| formula | symmetry | case | method | remark | result |
|---|---|---|---|---|---|
| ZnIr2Ga | Fm-3m | - | HSE | - | density of electronic states g(E) within roughly 0.2 eV on either side of the Fermi level 0.177 states/eV per atom; Fermi-surface average of vF 13.15 10⁵ m/s |
| Hf2VSe4Te2 | P3m1, No. 156 | - | r2SCAN+D3(BJ) | - | density of electronic states g(E) within roughly 0.2 eV on either side of the Fermi level 0.298 states/eV per atom; degree of spin polarisation around EF 64.78 %; highest spin moment of any atom 1.583 Bohr magnetons |
| AgAuS2 | C2/m | -1% uniaxial strain along [100] | PBEsol+D3 | - | density of electronic states g(E) within roughly 0.2 eV on either side of the Fermi level 0.136 states/eV per atom |
| Mg2Zn3Al | R-3m, No. 166 | +1.6% biaxial strain in the (0001) plane, other dimensions held | AM05 | - | density of electronic states g(E) within roughly 0.2 eV on either side of the Fermi level 0.331 states/eV per atom |
| NbAg | P4/nmm | - | r²SCAN | - | density of electronic states g(E) within roughly 0.2 eV on either side of the Fermi level 0.720 states/eV per atom |
| V2WB6 | R-3m, No. 166 | - | rMS-RPBEl | - | density of electronic states g(E) within roughly 0.2 eV on either side of the Fermi level 0.430 states/eV per atom |
| LuCuGe | P63/mmc | on the lattice of LuCuSi | BEEF-vdW | - | density of electronic states g(E) within roughly 0.2 eV on either side of the Fermi level 0.294 states/eV per atom |
| MnCr7 | I4/mmm | - | r²SCAN | doubtful | density of electronic states g(E) within roughly 0.2 eV on either side of the Fermi level 0.375 states/eV per atom; degree of spin polarisation around EF 55.10 %; highest spin moment of any atom 3.523 Bohr magnetons |
| Zn3Ru | P63/mmc | - | HSE03 | - | density of electronic states g(E) within roughly 0.2 eV on either side of the Fermi level 0.351 states/eV per atom |
| hexagonal Ni3Sn | - | +2.4% uniaxial strain along [1-100] | vdW-DF-cx | - | density of electronic states g(E) within roughly 0.2 eV on either side of the Fermi level 0.612 states/eV per atom |
| V5RuGa2 | P-4m2 | - | optB86b-vdW | - | density of electronic states g(E) within roughly 0.2 eV on either side of the Fermi level 1.103 states/eV per atom |
| B3AlP3As | Amm2, No. 38 | - | GGA-PBEsol | - | density of electronic states g(E) within roughly 0.2 eV on either side of the Fermi level 0.058 states/eV per atom |
| TaNb2Pd3 | P4/mmm, No. 123 | - | HISS | - | density of electronic states g(E) within roughly 0.2 eV on either side of the Fermi level 0.624 states/eV per atom |
| Ta8Hg | I4/mmm, No. 139 | - | HSE12s | - | density of electronic states g(E) within roughly 0.2 eV on either side of the Fermi level 0.634 states/eV per atom |
| Pd5In | R32, No. 155 | - | r2SCAN+SOC | - | density of electronic states g(E) within roughly 0.2 eV on either side of the Fermi level 0.736 states/eV per atom |
| TaAl | P4/nmm, No. 129 | on the lattice of WAl | GGA-PBEsol | - | density of electronic states g(E) within roughly 0.2 eV on either side of the Fermi level 0.741 states/eV per atom; Fermi-surface average of vF 4.548 10⁵ m/s; intraband plasma frequency ωp (isotropic average) 5.628 eV; in-plane Drude plasma frequency 6.096 eV; ωp ∥ c 4.548 eV; product of resistivity and electron mean free path, averaged over directions 7.671 10⁻¹⁶ Ω m² |
| Y2ZrN3 | P-3m1 | - | PBEsol+SOC | - | density of electronic states g(E) within roughly 0.2 eV on either side of the Fermi level 0.193 states/eV per atom |
| TiPt4Al | Cmmm, No. 65 | +2% biaxial strain in the (001) plane | WC | - | density of electronic states g(E) within roughly 0.2 eV on either side of the Fermi level 0.427 states/eV per atom |
| SnGeN2 | P63/mmc, No. 194 | - | HSE | - | density of electronic states g(E) within roughly 0.2 eV on either side of the Fermi level 0.041 states/eV per atom |
| Sr2Mg2SiGe | P4mm, No. 99 | -1.5% uniaxial strain along [110] | TM | - | density of electronic states g(E) within roughly 0.2 eV on either side of the Fermi level 0.104 states/eV per atom; E_strain 1.065 meV/atom; tension-positive uniaxial stress -1.276 GPa |
| L12 PtNi3 | - | - | DFT-LDA | - | density of electronic states g(E) within roughly 0.2 eV on either side of the Fermi level 1.774 states/eV per atom; Fermi-surface average of vF 2.397 10⁵ m/s; degree of spin polarisation around EF -46.29 %; highest spin moment of any atom 0.531 Bohr magnetons |
| V2CGe | R-3m, No. 166 | - | r²SCAN | - | density of electronic states g(E) within roughly 0.2 eV on either side of the Fermi level 0.907 states/eV per atom; Fermi-surface average of vF 3.399 10⁵ m/s; intraband plasma frequency ωp (isotropic average) 5.427 eV; in-plane Drude plasma frequency 5.595 eV; ωp ∥ c 5.074 eV; product of resistivity and electron mean free path, averaged over directions 7.035 10⁻¹⁶ Ω m² |
| Sc2Ni2Te | P-6m2, No. 187 | - | GGA-PBEsol | - | density of electronic states g(E) within roughly 0.2 eV on either side of the Fermi level 1.248 states/eV per atom; GH 7.85 GPa; isotropic Young's modulus in the Voigt–Reuss–Hill (VRH) scheme 22.91 GPa; C11 117.9 GPa; C12 100.6 GPa; C13 67.53 GPa |
| ZrTa2C3 | Immm, No. 71 | - | TM | - | density of electronic states g(E) within roughly 0.2 eV on either side of the Fermi level 0.287 states/eV per atom |